Relaxed structures from a DFT study of the reaction W-O + H2O → W-OH + H-O of one molecule with one W-O bond in amorphous WO3

They can include metastable forms, forms that only their symmetry keeps from distorting, and reference structures, such as a clean host or a free molecule. Many lattices were held, and may come from another functional. Learned potentials proposed many of the starting structures, and made any amorphous part.

A cell of the film after the reaction (2 H, 82 O and 27 W atoms), relaxed in r2SCAN+rVV10:
111
Lattice="11.4241 1.3302 -2.0647 1.1292 13.9252 0.4156 -1.9872 0.5118 13.5165" pbc="T T T"
O 11.61 9.307 -1.263
O 7.019 12.046 -0.609
O 8.927 2.479 -0.543
O 9.75 11.288 -0.068
O 4.437 9.654 -0.032
O 8.813 13.901 0.033
O 5.292 6.394 0.09
W 7.618 1.689 0.213
O 1.711 10.391 0.179
O 7.148 8.796 0.276
W 1.796 8.477 0.686
O 4.774 12.509 0.704
O 6.67 3.112 1.122
O 2.822 6.943 1.091
W 5.727 9.201 1.123
O 4.078 4.378 1.438
W 4.441 6.115 1.594
O 8.352 1.343 1.93
O 4.611 1.918 2.013
O 6.12 10.69 2.124
O 6.845 13.394 2.148
O 5.203 7.856 2.261
O 2.24 9.259 2.353
W 5.425 12.484 2.421
O 1.798 2.383 2.737
W 5.659 3.434 2.673
O 0.993 11.725 2.746
O 5.89 5.257 2.771
O 4.337 13.845 3.136
O 10.189 9.614 3.189
O 3.748 11.338 3.232
W 3.249 1.72 3.311
O 3.456 6.182 3.547
W 2.108 10.726 3.545
O 6.927 2.622 3.68
O 4.275 3.232 3.988
O 10.563 6.129 3.951
O 10.834 13.837 4.176
W 9.599 15.165 4.213
O 9.631 2.454 4.365
O 6.088 12.082 4.357
O 8.26 13.717 4.489
O 0.858 6.62 4.628
O 1.344 9.334 4.679
O 3.074 1.149 5.111
O 1.701 4.271 5.146
W 2.659 5.853 5.075
O 8.652 11.119 5.206
O 1.962 11.628 5.356
W 0.408 8.087 5.623
W 7.307 12.519 5.564
O 4.036 5.104 6.111
W 10.234 11.508 6.09
O 0.681 2.135 6.25
O 2.671 7.28 6.227
O 9.185 15.214 6.241
O 6.532 14.11 6.279
W 4.017 1.05 6.749
W 0.466 3.969 6.671
O 0.213 10.024 6.9
O 9.011 12.8 6.937
O 6.634 11.613 7.048
W 1.258 11.837 7.011
O 3.374 2.796 7.171
O 10.496 10.324 7.269
O 1.54 13.592 7.329
O 0.44 7.464 7.417
O 1.6 5.071 7.643
W 10.012 14.39 7.584
W 0.013 1.329 7.892
W 4.087 4.425 7.881
O 5.36 1.532 8.049
O 5.76 4.272 8.046
O 4.355 13.726 8
O 2.495 11.177 8.07
O -0.45 3.132 8.171
W 2.018 7.044 8.421
O 3.702 6.142 8.548
O -0.081 11.759 8.603
O 2.724 8.698 8.732
O 1.416 1.32 8.846
O 7.951 10.211 8.994
O 5.004 10.548 8.964
W 6.703 11.358 9.013
O 10.562 12.887 8.975
O 7.401 13.073 9.046
O 9.138 15.038 8.958
O 0.053 14.211 9.52
O 3.506 3.669 9.61
O 1.344 6.641 9.925
W 3.368 10.173 9.886
W 7.263 14.776 10.014
O 6.581 2.445 10.404
O 1.596 10.297 10.583
O 3.569 11.886 10.78
O 6.557 11.613 10.922
O 5.798 14.337 10.856
O 4.019 9.131 11.05
H 7.027 2.776 11.209
W 3.29 3.763 11.422
O 8.197 13.686 11.376
O 1.645 3.697 11.831
O 3.945 5.362 11.874
O 3.26 14.538 11.855
W 0.456 10.856 11.982
O 1.453 12.388 12.156
O 0.202 8.967 12.347
W 3.299 12.916 12.332
O 4.225 2.523 12.391
W 6.893 12.777 12.374
H 3.669 6.12 12.57

A cell of the film with the gas or its products, at a minimum along the reaction's path (2 H, 82 O and 27 W atoms), relaxed in r2SCAN+rVV10:
111
Lattice="13.3709 -1.4436 -0.6375 -1.4466 11.2492 -0.8458 -0.6031 -0.8131 14.2125" pbc="T T T"
O 10.539 9.059 -0.757
W 4.999 8.303 -0.66
O 1.66 6.687 -0.596
O 6.432 4.536 -0.544
O 10.926 0.583 -0.422
O 12.227 4.371 -0.329
O -0.299 8.287 -0.33
W 1.421 8.747 -0.083
O 5.746 6.977 0.072
O 3.334 8.431 0.165
O 5.82 9.725 0.231
O 1.88 1.899 0.27
O 1.33 10.497 0.439
W 6.991 0.307 0.528
O 4.358 2.745 0.71
W 3.509 1.112 1.073
O 5.227 0.428 1.359
O 7.878 1.1 1.729
O 1.312 8.26 1.89
O 6.097 7.38 2.655
O 2.994 1.416 2.781
O 3.328 9.825 3.112
W 1.74 9.259 3.345
O 0.682 10.74 3.498
W 6.053 7.045 4.315
O 3.072 3.322 4.44
O 4.359 5.887 4.431
O 6.808 5.326 4.546
W 2.426 1.405 4.721
O 1.652 8.298 4.86
O 7.595 7.806 4.958
O 4.961 8.486 5.066
O 0.862 1.835 5.236
W 3.587 4.652 5.506
O 2.048 5.785 5.56
O 7.923 3.168 5.914
O -0.415 6.848 5.958
O 3.405 1.185 6.114
O 5.203 4.093 6.194
W 7.108 4.598 6.296
O 9.795 8.232 6.42
O 8.443 5.911 6.453
W 1.169 7.175 6.467
O 5.827 6.682 6.688
W 8.208 7.778 6.843
W 4.922 8.308 6.917
O 3.222 7.732 7.012
O 6.813 9.018 7.01
O 2.819 4.186 7.2
O 0.746 8.872 7.332
O 4.569 10.037 7.653
O 1.214 6.088 8.043
O 7.17 4.547 8.214
O 11.868 4.126 8.287
O 8.261 0.555 8.49
O 0.514 3.447 8.558
O 7.913 7.045 8.662
W -0.057 9.862 8.678
W 1.859 4.462 8.767
H 11.288 -1.473 8.944
H 9.832 -0.888 8.884
O 5.139 7.851 8.941
O -1.116 8.286 9.128
O 10.358 -1.655 9.179
O 0.036 -0.384 9.24
O 2.67 0.104 9.23
O 5.254 1.205 9.157
W 11.497 5.404 9.341
O 3.016 2.909 9.432
O 9.708 5.368 9.407
W 6.998 0.065 9.528
O 3.454 5.669 9.454
W 7.633 5.57 9.743
W 3.716 1.374 10.05
O 5.895 5.702 10.241
W 4.39 6.952 10.25
O 2.954 8.206 10.392
O 0.585 9.818 10.382
O 7.78 -1.012 10.688
O 7.946 3.963 10.709
O 1.441 4.83 10.704
O 7.177 1.489 10.852
O 11.041 7.277 10.975
O 4.391 -0.251 11.141
O 8.671 8.991 11.171
O 8.086 6.515 11.33
O 9.624 0.783 11.4
W 2.306 9.693 11.374
O 2.14 1.397 11.527
O 4.61 2.296 11.539
W 8.617 2.452 11.549
O 10.341 3.295 11.502
O -1.059 6.295 11.561
O 5.23 7.599 11.858
W 9.604 7.466 11.963
O 3.274 6.147 12.17
O -0.563 0.814 12.265
W 1.95 4.881 12.448
O 1.185 8.376 12.416
W 9.339 -0.682 12.487
O 3.69 9.471 12.53
W 11.257 4.564 12.564
O 0.504 3.41 12.734
W 0.853 1.636 12.755
O 9.871 5.645 12.92
O 8.237 2.549 13.198
O 3.079 3.662 13.184
O 7.735 -0.785 13.383
W 4.728 2.485 13.356
O 3.072 -0.295 13.455
O 5.776 0.969 13.664

A cell of the film with the gas or its products, at a minimum along the reaction's path (2 H, 82 O and 27 W atoms), relaxed in r2SCAN+rVV10:
111
Lattice="13.3709 -1.4436 -0.6375 -1.4466 11.2492 -0.8458 -0.6031 -0.8131 14.2125" pbc="T T T"
O 10.804 8.966 -1.098
O 10.448 6.312 -0.824
O 6.126 4.754 -0.729
O 12.446 4.331 -0.484
W 5.158 8.492 -0.455
O -0.301 8.354 -0.436
W 1.435 8.778 -0.228
O 8.385 8.042 0.016
O 3.381 8.492 -0.014
O 1.962 1.933 0.104
O 5.947 9.968 0.316
O 1.372 10.507 0.323
W 7.141 0.531 0.45
O 5.705 7.121 0.365
O 4.372 2.806 0.655
W 3.591 1.131 0.956
O 5.279 0.487 1.252
O 7.838 1.402 1.718
O 1.385 8.272 1.744
O 3.032 1.447 2.65
O 6.122 7.882 2.781
O 3.517 9.657 2.956
W 1.893 9.224 3.212
O 2.409 -0.475 4.278
O 3.299 3.395 4.28
O 6.959 5.696 4.449
O 4.457 6.127 4.413
W 6.096 7.373 4.393
W 2.693 1.463 4.622
O 1.753 8.252 4.721
O 7.63 8.182 5.093
O 1.169 1.86 5.268
O 4.974 8.717 5.27
W 3.75 4.739 5.367
O 2.102 5.749 5.367
O 8.182 3.452 5.662
O -0.397 6.764 5.745
O 3.789 1.256 5.927
O 5.41 4.221 5.955
W 7.29 4.81 6.131
W 1.181 7.095 6.268
O 8.587 6.153 6.417
O 5.951 6.837 6.676
O 3.225 7.618 7.023
W 8.06 7.929 6.974
O 3.03 4.261 7.05
W 4.847 8.338 7.09
O 0.775 8.781 7.145
O 9.489 8.821 7.298
O 6.745 9.126 7.378
O 1.232 6.014 7.845
O 4.445 10.007 7.848
O 7.195 4.667 8.012
O 0.652 3.331 8.138
O 12.04 3.876 8.254
O 8.136 0.674 8.525
W 1.897 4.4 8.557
W 0.094 9.78 8.553
O 7.841 7.09 8.734
O 2.806 0.008 9.05
O 9.764 5.331 9.006
O 5.142 7.732 9.024
O -1.008 8.175 9.033
O 5.309 1.235 9.058
W 11.54 5.263 9.104
O 0.192 -0.46 9.172
O 3.028 2.851 9.241
O 3.525 5.581 9.334
W 6.989 0.076 9.617
W 7.756 5.478 9.657
H 10.578 -1.607 9.779
W 3.748 1.345 9.902
O 7.997 3.704 10.232
O 0.767 9.738 10.231
O 6.046 5.654 10.32
W 4.44 6.733 10.317
O 1.33 4.746 10.434
O 3.061 8.082 10.49
O 10.69 -1.405 10.734
O 7.909 -1.01 10.73
H 11.663 -1.227 10.944
O 7.025 1.422 10.946
O 4.522 -0.292 11.009
O 8.554 6.132 11.202
O 2.176 1.301 11.306
W 2.487 9.684 11.305
O 4.548 2.291 11.421
W 8.525 2.453 11.545
O -1.321 6.521 11.497
O 9.474 0.896 11.591
O 10.191 3.453 11.562
O 7.796 8.505 11.818
O 3.337 5.664 11.867
O 5.141 7.402 12.031
O -0.358 0.559 12.134
W 1.845 4.745 12.205
W 9.389 -0.953 12.296
O 1.23 8.445 12.303
O 0.35 3.288 12.407
O 3.887 9.592 12.455
W 0.948 1.588 12.579
W 11.194 4.613 12.606
W 8.811 7.176 12.857
O 2.778 3.364 13.038
O 7.995 2.856 13.107
W 4.618 2.539 13.238
O 10.734 -0.609 13.275
O 3.176 -0.27 13.327
O 1.051 5.892 13.305
O 7.962 -0.486 13.477
O 5.804 1.13 13.6

A cell of the film with the gas or its products, at a minimum along the reaction's path (2 H, 82 O and 27 W atoms), relaxed in r2SCAN+rVV10:
111
Lattice="13.3709 -1.4436 -0.6375 -1.4466 11.2492 -0.8458 -0.6031 -0.8131 14.2125" pbc="T T T"
O 10.42 9.1 -0.789
O 6.422 4.588 -0.593
O 1.641 6.715 -0.612
W 4.996 8.33 -0.641
O 10.851 0.504 -0.439
O 12.22 4.428 -0.271
O -0.307 8.339 -0.291
W 1.416 8.787 -0.067
O 5.73 7.008 0.109
O 3.326 8.453 0.168
O 5.835 9.764 0.2
O 1.899 1.95 0.282
W 7.008 0.337 0.443
O 1.354 10.529 0.463
O 4.379 2.79 0.699
W 3.545 1.149 1.061
O 5.266 0.477 1.335
O 7.963 1.125 1.594
O 1.319 8.282 1.909
O 6.086 7.465 2.738
O 3.036 1.452 2.778
O 3.36 9.825 3.109
W 1.767 9.281 3.354
O 2.169 -0.478 4.347
W 6.068 7.13 4.4
O 3.137 3.358 4.451
O 4.411 5.929 4.468
O 6.894 5.443 4.641
W 2.474 1.437 4.713
O 1.68 8.33 4.881
O 7.569 7.929 5.04
O 0.912 1.882 5.222
O 4.97 8.576 5.173
W 3.653 4.671 5.532
O 2.105 5.817 5.562
O 9.967 8.242 5.833
O 7.982 3.226 5.898
O -0.411 6.817 5.877
O 3.447 1.214 6.111
O 5.281 4.101 6.182
W 7.171 4.631 6.357
W 1.15 7.166 6.432
O 8.595 5.941 6.544
O 5.764 6.697 6.734
W 8.607 7.796 6.743
W 4.888 8.299 6.999
O 3.203 7.779 7.089
O 2.859 4.214 7.207
O 7.049 9.012 7.18
O 0.706 8.845 7.328
O 1.179 6.083 8.008
H 10.267 9.042 8.104
H 7.184 9.376 8.085
O 7.186 4.473 8.233
O 11.796 4.19 8.345
O 9.444 8.537 8.281
O 8.098 0.876 8.357
O 6.126 -1.185 8.508
O 0.498 3.454 8.506
O 7.656 6.972 8.715
W -0.068 9.859 8.665
W 1.834 4.47 8.753
O 5.139 7.873 9.012
O -1.163 8.326 9.149
O 0.03 -0.384 9.185
O 2.656 0.099 9.219
O 5.23 1.223 9.164
O 2.978 2.912 9.417
W 11.429 5.47 9.401
O 3.401 5.703 9.437
W 7.029 0.203 9.488
O 9.633 5.426 9.461
W 7.562 5.585 9.778
W 3.685 1.384 10.049
O 5.803 5.638 10.297
W 4.369 6.925 10.288
O 8.034 -0.942 10.441
O 2.928 8.222 10.399
O 0.564 9.832 10.374
O 1.409 4.837 10.684
O 7.902 3.917 10.762
O 7.173 1.436 10.942
O 11.01 7.269 10.996
O 4.358 -0.229 11.146
O 8.662 8.991 11.07
O 9.67 0.837 11.425
O 8.014 6.497 11.399
W 2.286 9.695 11.364
O 2.123 1.408 11.519
O 4.583 2.332 11.514
W 8.621 2.478 11.613
O 10.33 3.34 11.561
O -1.092 6.341 11.595
W 9.537 7.477 11.94
O 5.218 7.607 11.877
O 3.256 6.157 12.148
O -0.56 0.811 12.307
W 9.322 -0.686 12.405
W 1.916 4.898 12.433
O 1.159 8.406 12.426
O 3.667 9.488 12.526
W 11.242 4.613 12.616
O 0.486 3.426 12.725
W 0.852 1.654 12.766
O 9.855 5.684 12.969
O 7.668 -0.791 13.22
O 3.054 3.687 13.172
W 4.718 2.531 13.329
O 8.243 2.566 13.264
O 3.057 -0.274 13.463
O 5.767 1.011 13.618

A cell of the film after the reaction (2 H, 82 O and 27 W atoms), relaxed in r2SCAN+rVV10:
111
Lattice="13.3709 -1.4436 -0.6375 -1.4466 11.2492 -0.8458 -0.6031 -0.8131 14.2125" pbc="T T T"
O 10.401 9.098 -0.794
O 6.418 4.58 -0.59
O 1.636 6.708 -0.61
W 4.99 8.325 -0.644
O 10.842 0.501 -0.45
O 12.208 4.423 -0.273
O -0.313 8.333 -0.29
W 1.411 8.78 -0.065
O 5.728 7.001 0.102
O 3.322 8.446 0.169
O 5.834 9.758 0.193
O 1.898 1.945 0.292
W 7.007 0.33 0.433
O 1.352 10.521 0.466
O 4.379 2.783 0.699
W 3.547 1.141 1.063
O 5.268 0.469 1.332
O 7.967 1.119 1.579
O 1.314 8.273 1.91
O 6.038 7.472 2.728
O 3.043 1.441 2.782
O 3.338 9.834 3.117
W 1.748 9.279 3.355
O 2.143 -0.485 4.341
W 6.034 7.135 4.39
O 3.112 3.353 4.452
O 4.385 5.925 4.461
O 6.87 5.45 4.627
W 2.434 1.434 4.701
O 1.66 8.326 4.882
O 7.537 7.936 5.02
O 0.856 1.885 5.152
O 4.939 8.575 5.172
W 3.635 4.665 5.53
O 2.085 5.811 5.564
O 9.94 8.271 5.792
O 7.969 3.235 5.877
O -0.43 6.812 5.881
O 3.362 1.222 6.131
O 5.267 4.097 6.17
W 7.155 4.638 6.341
W 1.132 7.16 6.433
O 8.577 5.957 6.524
O 5.741 6.694 6.726
W 8.594 7.81 6.714
W 4.866 8.294 6.998
O 3.182 7.774 7.093
O 2.849 4.214 7.209
O 7.034 9.01 7.169
O 0.691 8.84 7.329
O 1.164 6.077 8.009
H 10.265 9.027 8.089
H 7.169 9.366 8.078
O 7.18 4.477 8.217
O 8.081 0.871 8.341
O 11.783 4.184 8.347
O 9.44 8.522 8.257
O 6.109 -1.19 8.508
O 0.487 3.447 8.503
O 7.633 6.976 8.713
W -0.077 9.856 8.666
W 1.821 4.466 8.754
O 5.125 7.866 9.009
O 0.016 -0.393 9.186
O 2.644 0.094 9.223
O 5.217 1.218 9.161
O -1.171 8.319 9.15
O 2.965 2.907 9.418
W 11.418 5.466 9.4
O 3.387 5.697 9.438
W 7.02 0.199 9.48
O 9.62 5.428 9.453
W 7.554 5.585 9.767
W 3.675 1.38 10.051
O 5.793 5.63 10.289
W 4.361 6.916 10.286
O 8.03 -0.947 10.427
O 2.919 8.216 10.397
O 0.555 9.825 10.376
O 1.397 4.828 10.686
O 7.893 3.911 10.751
O 7.166 1.43 10.932
O 10.999 7.262 10.994
O 4.348 -0.234 11.147
O 8.656 8.986 11.058
O 9.663 0.834 11.413
O 8.003 6.492 11.394
W 2.278 9.687 11.362
O 2.119 1.404 11.525
O 4.578 2.329 11.512
W 8.613 2.476 11.604
O 10.321 3.341 11.557
O -1.101 6.339 11.594
W 9.524 7.471 11.935
O 5.21 7.601 11.873
O 3.248 6.15 12.146
O -0.563 0.802 12.318
W 9.316 -0.69 12.392
W 1.909 4.891 12.434
O 1.154 8.398 12.427
O 3.661 9.481 12.524
W 11.233 4.611 12.615
O 0.481 3.418 12.732
W 0.849 1.647 12.775
O 9.845 5.681 12.968
O 7.662 -0.799 13.206
O 3.05 3.682 13.173
W 4.714 2.525 13.328
O 8.232 2.562 13.255
O 3.05 -0.283 13.465
O 5.762 1.004 13.611

A cell of the film after the gas was taken out (81 O and 27 W atoms), relaxed in r2SCAN+rVV10:
108
Lattice="13.3709 -1.4436 -0.6375 -1.4466 11.2492 -0.8458 -0.6031 -0.8131 14.2125" pbc="T T T"
O 10.442 9.109 -0.845
W 4.994 8.301 -0.661
O 6.471 4.542 -0.576
O 1.646 6.687 -0.614
O 10.894 0.49 -0.513
O 12.206 4.409 -0.321
O -0.304 8.315 -0.329
W 1.423 8.764 -0.089
O 5.725 6.971 0.081
O 3.328 8.429 0.161
O 5.836 9.722 0.199
O 1.925 1.918 0.298
W 7.029 0.299 0.444
O 1.358 10.506 0.445
O 4.404 2.754 0.698
W 3.566 1.121 1.078
O 5.274 0.429 1.33
O 7.952 1.092 1.617
O 1.307 8.263 1.889
O 6.128 7.377 2.709
O 3.072 1.415 2.793
O 3.359 9.775 3.114
W 1.76 9.244 3.345
O 2.177 -0.503 4.354
O 3.127 3.331 4.431
W 6.091 7.051 4.371
O 4.379 5.933 4.49
O 6.839 5.336 4.587
W 2.456 1.416 4.714
O 1.658 8.273 4.855
O 7.654 7.825 5.012
O 5.029 8.525 5.131
O 0.874 1.861 5.158
W 3.596 4.658 5.52
O 2.024 5.755 5.529
O 7.914 3.129 5.926
O -0.445 6.838 5.934
O 3.38 1.222 6.148
O 5.212 4.112 6.219
W 7.131 4.568 6.334
W 1.144 7.135 6.444
O 8.486 5.853 6.509
O 5.888 6.709 6.705
W 8.082 7.713 6.921
O 3.235 7.659 7.009
W 4.894 8.311 6.969
O 9.61 8.437 7.052
O 2.806 4.174 7.188
O 6.823 9.013 7.208
O 0.783 8.834 7.319
O 4.531 10.027 7.664
O 1.183 6.055 8.017
O 8.13 0.678 8.343
O 11.813 4.189 8.288
O 7.154 4.5 8.251
O 0.486 3.427 8.549
W -0.038 9.836 8.644
O 7.776 7.013 8.727
W 1.835 4.433 8.762
O 5.114 7.819 8.964
O 0.152 -0.351 9.084
O 5.271 1.223 9.149
O -1.152 8.331 9.118
O 2.735 0.08 9.218
O 3.001 2.9 9.413
O 9.654 5.394 9.448
W 11.445 5.457 9.356
O 3.41 5.661 9.443
W 7.007 0.105 9.472
W 7.559 5.523 9.802
W 3.724 1.372 10.036
O 5.822 5.639 10.286
W 4.336 6.931 10.271
O 2.926 8.205 10.381
O 0.593 9.842 10.37
O 7.9 -0.965 10.581
O 1.42 4.808 10.699
O 7.212 1.478 10.835
O 7.911 3.959 10.79
O 11.039 7.259 10.949
O 8.707 8.989 10.984
O 4.42 -0.238 11.148
O 9.67 0.802 11.368
O 8.015 6.534 11.359
W 2.294 9.712 11.359
O 2.176 1.399 11.519
O 4.63 2.322 11.517
O 10.33 3.323 11.513
W 8.642 2.434 11.574
O -1.082 6.315 11.55
W 9.565 7.478 11.889
O 5.218 7.584 11.854
O 3.255 6.144 12.146
O -0.502 0.766 12.304
W 9.327 -0.719 12.361
W 1.933 4.867 12.442
O 1.174 8.385 12.412
O 3.678 9.456 12.517
W 11.249 4.604 12.569
O 0.52 3.385 12.742
W 0.902 1.616 12.771
O 9.857 5.679 12.904
O 8.267 2.464 13.226
O 3.095 3.675 13.181
O 7.718 -0.839 13.269
W 4.75 2.503 13.33
O 3.074 -0.286 13.453
O 5.786 0.968 13.614

A cell of the film with the gas or its products, at a minimum along the reaction's path (2 H, 82 O and 27 W atoms), relaxed in r2SCAN+rVV10:
111
Lattice="11.4241 1.3302 -2.0647 1.1292 13.9252 0.4156 -1.9872 0.5118 13.5165" pbc="T T T"
O 11.459 9.332 -1.211
O 6.811 12.063 -0.576
O 8.883 2.416 -0.406
O 5.047 6.252 -0.065
O 4.373 9.767 -0.063
O 9.472 11.24 -0.068
O 8.68 13.867 0.087
O 7.094 8.91 0.151
O 1.568 10.454 0.227
W 7.559 1.654 0.328
W 1.63 8.556 0.803
O 4.581 12.489 0.798
W 5.683 9.251 1.041
H 10.699 12.614 1.052
O 6.551 3.043 1.18
O 2.721 7.069 1.181
O 3.931 4.363 1.52
W 4.354 6.13 1.485
O 11.166 12.224 1.804
O 8.26 1.324 2.041
O 4.427 1.909 2.034
O 5.205 7.83 2.099
O 6.048 10.691 2.118
H 10.664 11.42 2.074
O 6.692 13.393 2.185
O 1.86 9.431 2.457
O 1.419 12.222 2.547
W 5.3 12.453 2.496
W 5.463 3.471 2.643
O 5.825 5.266 2.659
O 1.663 2.349 2.807
O 10.422 9.94 2.945
O 4.224 13.793 3.273
W 3.121 1.7 3.372
O 3.729 11.201 3.42
O 3.48 6.207 3.586
W 1.973 10.977 3.576
O 6.762 2.654 3.707
W 8.269 1.38 3.926
O 10.516 6.293 3.941
O 4.161 3.228 4.028
O 6.038 12.023 4.375
O 10.64 13.953 4.382
O 9.437 2.592 4.474
O 0.919 6.728 4.519
O 8.068 13.812 4.554
O 1.693 9.422 4.968
W 2.634 5.868 5.068
O 2.929 1.221 5.202
O 1.627 4.326 5.178
O 8.608 11.209 5.199
O 1.78 11.9 5.37
W 0.564 8.181 5.575
W 7.207 12.554 5.591
O 7.846 1.379 5.959
O 4.002 5.113 6.147
W 10.157 11.611 6.13
O 0.541 2.231 6.316
O 2.627 7.256 6.272
O 6.28 14.009 6.342
W 0.362 4.074 6.702
W 3.861 1.103 6.841
O 0.129 10.184 6.956
W 1.11 11.991 7.047
O 8.876 12.879 6.951
O 6.585 11.528 7.074
O 3.266 2.859 7.304
O 10.392 10.386 7.275
O 0.381 7.571 7.365
O 1.375 13.738 7.432
W 9.881 14.45 7.647
O 1.519 5.121 7.698
W 3.997 4.518 7.921
W -0.166 1.47 7.969
O 5.296 1.508 8.027
O 2.357 11.307 8.086
O 4.152 13.844 8.138
O -0.622 3.286 8.182
O 5.671 4.351 8.153
W 1.907 7.118 8.434
O 3.599 6.221 8.588
O 2.589 8.785 8.733
O -0.191 11.864 8.749
O 1.209 1.479 8.959
O 4.836 10.579 8.974
W 6.543 11.296 8.976
O 10.324 12.849 9.033
O 7.262 13.042 9.041
O 7.735 10.099 9.1
O 9.046 15.049 9.093
O -1.267 0.406 9.168
O 3.557 3.787 9.745
O 1.165 6.749 9.91
W 3.178 10.249 9.919
W 7.185 14.674 10.007
O 6.294 2.548 10.309
O 1.406 10.334 10.604
O 3.374 11.942 10.824
O 5.667 14.378 10.839
O 6.363 11.666 10.911
W 4.887 3.546 10.962
O 3.844 9.21 11.074
O 5.452 5.071 11.445
O 8.028 13.706 11.428
W 0.253 10.86 12.012
O 3.042 14.549 11.966
O 1.221 12.435 12.168
O 4.256 2.642 12.398
O 0.057 9.006 12.443
W 6.636 12.767 12.383
W 3.047 12.923 12.411

A cell of the film after the reaction (2 H, 82 O and 27 W atoms), relaxed in r2SCAN+rVV10:
111
Lattice="11.4241 1.3302 -2.0647 1.1292 13.9252 0.4156 -1.9872 0.5118 13.5165" pbc="T T T"
O 11.509 9.296 -1.098
O 6.784 12.038 -0.556
O 8.887 2.351 -0.381
O 5.102 6.164 -0.026
O 4.259 9.687 -0.019
O 9.414 11.182 -0.025
O 7.004 8.9 0.147
O 8.602 13.852 0.114
O 1.517 10.41 0.244
W 7.533 1.632 0.35
W 1.675 8.507 0.795
O 4.568 12.482 0.817
O 2.744 7.003 1.14
W 5.606 9.216 1.066
O 6.539 3.022 1.215
O 11.445 12.317 1.423
W 4.367 6.069 1.505
O 3.921 4.311 1.555
H 10.825 11.627 1.728
O 8.235 1.294 2.061
O 4.429 1.873 2.087
O 5.183 7.784 2.127
O 5.975 10.649 2.146
H 0.783 12.487 2.155
O 6.675 13.344 2.234
O 2.081 9.385 2.43
O 1.705 12.327 2.422
W 5.262 12.427 2.525
W 5.455 3.431 2.692
O 5.803 5.232 2.716
O 1.652 2.324 2.842
O 10.403 10.047 2.907
O 4.215 13.783 3.308
W 3.107 1.678 3.42
O 3.696 11.251 3.476
O 3.405 6.198 3.589
W 1.944 10.872 3.588
O 6.758 2.622 3.745
W 8.262 1.338 3.939
O 10.42 6.266 3.923
O 4.153 3.2 4.076
O 6.036 11.986 4.409
O 10.647 13.919 4.383
O 9.43 2.554 4.481
O 0.839 6.773 4.539
O 8.068 13.781 4.579
O 1.701 9.433 4.921
W 2.559 5.885 5.077
O 2.906 1.197 5.245
O 1.546 4.351 5.159
O 8.609 11.186 5.234
O 1.793 11.876 5.386
W 0.502 8.237 5.578
W 7.198 12.526 5.622
O 7.84 1.359 5.974
O 3.924 5.127 6.149
W 10.166 11.602 6.143
O 0.507 2.238 6.309
O 2.562 7.283 6.278
O 6.269 13.994 6.355
W 0.282 4.075 6.69
W 3.865 1.088 6.874
O 0.145 10.164 6.96
O 8.881 12.861 6.973
O 6.58 11.52 7.115
W 1.119 11.986 7.05
O 3.258 2.853 7.315
O 0.294 7.574 7.343
O 10.404 10.389 7.3
O 1.38 13.736 7.431
O 1.434 5.134 7.675
W 9.876 14.439 7.665
W 3.956 4.521 7.922
W -0.186 1.462 7.963
O 5.298 1.502 8.046
O 5.634 4.383 8.135
O 2.356 11.298 8.105
O -0.678 3.272 8.173
O 4.165 13.833 8.185
W 1.83 7.119 8.42
O 3.516 6.217 8.589
O 2.522 8.78 8.738
O -0.192 11.852 8.759
O 1.193 1.5 8.95
O 4.818 10.573 9.005
W 6.526 11.288 9.022
O 7.709 10.081 9.141
O 10.318 12.852 9.055
O 7.269 13.032 9.076
O 9.042 15.044 9.109
O -1.268 0.393 9.174
O 3.546 3.796 9.753
O 1.076 6.747 9.89
W 3.144 10.237 9.923
W 7.176 14.657 10.039
O 6.285 2.545 10.321
O 1.381 10.327 10.627
O 3.346 11.922 10.849
O 5.647 14.379 10.843
O 6.353 11.666 10.942
W 4.882 3.551 10.966
O 3.804 9.177 11.063
O 5.465 5.071 11.441
O 8.009 13.711 11.486
W 0.232 10.844 12.039
O 3.025 14.542 11.974
O 1.204 12.415 12.211
O 4.255 2.663 12.412
O 0.005 8.975 12.43
W 6.623 12.746 12.443
W 3.031 12.918 12.428
